compound; symmetry; system; theory; remark; result
cubic ZnSe; -; point defect In(Zn), defect charge +1, carrier-phonon scattering not included; r2SCAN + T-matrix and Boltzmann transport; "this method missed its lab check on dopants that give free carriers; the defect's scattering is probably a little low"; "lattice heat conductivity for 1 × 10¹⁷ defects per cubic centimetre at 300 K 18.2 W/m-K; lattice thermal conductivity at 300 K for a defect concentration of 1 × 10¹⁸ cm⁻³ 18.2 W/m-K; phonon contribution to the thermal conductivity at 300 K with 1 × 10¹⁹ defects per cm³ 17.9 W/m-K; lattice contribution to the thermal conductivity at 300 K with 1 × 10²⁰ defects per cm³ 15.8 W/m-K; κ_L at 300 K with 1 × 10²¹ defects/cm³ 9.62 W/m-K"
β-Ga2O3; C2/m; Ir on Ga's site, octahedral Ga site, neutral, 1e20 defects/cm³, averaged over directions; HSE06 (partly with r2SCAN force constants) + T-matrix and Boltzmann transport; the same calculation in r2SCAN missed its lab check; "phonon thermal conductivity at 300 K with the defect's mass mismatch but unchanged force constants 13.7 W/m-K; lattice thermal conductivity κ_L at 300 K including only the force-constant perturbation of the defect 15.6 W/m-K"
4H-SiC; P63mc; Sc on C's site, 4H polytype, hexagonal (h) C site, charge +3, 2 unpaired electrons, Sc relaxed off the site, like an interstitial beside a vacancy, no free-carrier scattering, 1e20 defects/cm³, averaged over directions; r2SCAN + T-matrix and Boltzmann transport; "this method missed its lab check on dopants that give free carriers; the defect's scattering is probably a little low; leaves out scattering by the defect's spin or reorientation"; "κ_L (300 K, boundary MFP 20 nm) 20.4 W/m-K; κ_L (300 K, boundary MFP 100 nm) 36.9 W/m-K; κ_L (300 K, boundary MFP 1000 nm) 60.2 W/m-K"
bixbyite In2O3; Ia-3; point defect Si(O), net charge +4, off-centre Si in the optimised geometry, akin to an interstitial with an adjacent vacancy, scattering by mobile carriers omitted; r2SCAN + T-matrix and Boltzmann transport; "this method missed its lab check on dopants that give free carriers; the defect's scattering is probably a little low"; "lattice heat conductivity for 1 × 10¹⁷ defects per cubic centimetre at 300 K 13.4 W/m-K; lattice thermal conductivity at 300 K for a defect concentration of 1 × 10¹⁸ cm⁻³ 13.1 W/m-K; phonon contribution to the thermal conductivity at 300 K with 1 × 10¹⁹ defects per cm³ 11.1 W/m-K; lattice contribution to the thermal conductivity at 300 K with 1 × 10²⁰ defects per cm³ 6.38 W/m-K"
wurtzite ZnO; P63mc; interstitial Ni, charge +2, 2 unpaired electrons, no free-carrier scattering, 1e20 defects/cm³; PBEsol (partly with r2SCAN force constants) + T-matrix and Boltzmann transport; "the same calculation in r2SCAN missed its lab check on dopants that give free carriers; the defect's scattering is probably a little low; leaves out scattering by the defect's spin or reorientation"; "phonon thermal conductivity normal to the c-axis at 300 K 27.7 W/m-K; lattice contribution to the thermal conductivity in the c direction at 300 K 30.5 W/m-K"
wurtzite GaN; P63mc; point defect Nb(Ga), 1×10²⁰ defects per cm³ in the +1 charge state, 1 unpaired spin each, without phonon-carrier scattering, isotropic average; PBEsol (partly with r2SCAN force constants) + T-matrix and Boltzmann transport; "the same calculation in r2SCAN missed its lab check on dopants that give free carriers; leaves out scattering by the defect's spin or reorientation; from a small supercell, whose images affect the defect strongly; sensitive to a small gap between the defect's levels"; phonon thermal conductivity at 300 K with the defect's mass mismatch but unchanged force constants 195 W/m-K
AlSb; F-43m; Hf on Al's site, charge +1, no free-carrier scattering; PBEsol (partly with r2SCAN force constants) + T-matrix and Boltzmann transport; "the same calculation in r2SCAN missed its lab check on dopants that give free carriers; the defect's scattering is probably a little low"; "lattice heat conductivity for 1 × 10¹⁷ defects per cubic centimetre at 300 K 40.4 W/m-K; lattice thermal conductivity at 300 K for a defect concentration of 1 × 10¹⁸ cm⁻³ 38.1 W/m-K; phonon contribution to the thermal conductivity at 300 K with 1 × 10¹⁹ defects per cm³ 29.3 W/m-K; lattice contribution to the thermal conductivity at 300 K with 1 × 10²⁰ defects per cm³ 15.1 W/m-K; κ_L at 300 K with 1 × 10²¹ defects/cm³ 5.27 W/m-K"
periclase (MgO); -; point defect P(i), defect charge -1, carrier-phonon scattering not included; PBEsol (partly with r2SCAN force constants) + T-matrix and Boltzmann transport; "the same calculation in r2SCAN missed its lab check on dopants that give free carriers; the defect's scattering is probably a little low"; "lattice heat conductivity for 1 × 10¹⁷ defects per cubic centimetre at 300 K 54.2 W/m-K; lattice thermal conductivity at 300 K for a defect concentration of 1 × 10¹⁸ cm⁻³ 53.7 W/m-K; phonon contribution to the thermal conductivity at 300 K with 1 × 10¹⁹ defects per cm³ 49.3 W/m-K; lattice contribution to the thermal conductivity at 300 K with 1 × 10²⁰ defects per cm³ 31.3 W/m-K; κ_L at 300 K with 1 × 10²¹ defects/cm³ 11.4 W/m-K"
cubic InAs; F-43m; point defect Nb(In), 1 × 10²⁰ cm⁻³ defects in the +1 charge state, 1 unpaired electron each, excluding scattering by free carriers; HSE06 (partly with r2SCAN force constants) + T-matrix and Boltzmann transport; "the same calculation in r2SCAN missed its lab check on dopants that give free carriers; leaves out scattering by the defect's spin or reorientation; from a small supercell, whose images affect the defect strongly"; phonon thermal conductivity at 300 K with the defect's mass mismatch but unchanged force constants 26.5 W/m-K
ZnInGaO4; R3m; Gd on Zn's site, ordered model, charge +1, no free-carrier scattering, averaged over directions; HSE06 (partly with r2SCAN force constants) + T-matrix and Boltzmann transport; "the same calculation in r2SCAN missed its lab check on dopants that give free carriers; the defect's scattering is probably a little low; the real, disordered material conducts heat much less well"; "lattice heat conductivity for 1 × 10¹⁷ defects per cubic centimetre at 300 K 24.6 W/m-K; lattice thermal conductivity at 300 K for a defect concentration of 1 × 10¹⁸ cm⁻³ 24.4 W/m-K; phonon contribution to the thermal conductivity at 300 K with 1 × 10¹⁹ defects per cm³ 22.8 W/m-K; lattice contribution to the thermal conductivity at 300 K with 1 × 10²⁰ defects per cm³ 17.1 W/m-K; κ_L at 300 K with 1 × 10²¹ defects/cm³ 8.87 W/m-K"
Te1 Zn1; F-43m; point defect Mg(Zn), charge q = 0, n_def = 1×10²⁰ cm⁻³; r2SCAN + T-matrix and Boltzmann transport; "this method missed its lab check; the change in the bonds probably reaches beyond the atoms calculated"; "κ_L (300 K, boundary MFP 20 nm) 2.91 W/m-K; κ_L (300 K, boundary MFP 100 nm) 6.12 W/m-K; κ_L (300 K, boundary MFP 1000 nm) 11.8 W/m-K"
beta-Si3N4; -; point defect Al(Si), neutral defect, S = 1/2, concentration 1 × 10²⁰ cm⁻³, directionally averaged; HSE06 (partly with r2SCAN force constants) + T-matrix and Boltzmann transport; "the same calculation in r2SCAN missed its lab check; leaves out scattering by the defect's spin or reorientation; this method makes the pure crystal's conductivity far too high"; "phonon thermal conductivity at 300 K with the defect's mass mismatch but unchanged force constants 204 W/m-K; lattice thermal conductivity κ_L at 300 K including only the force-constant perturbation of the defect 121 W/m-K"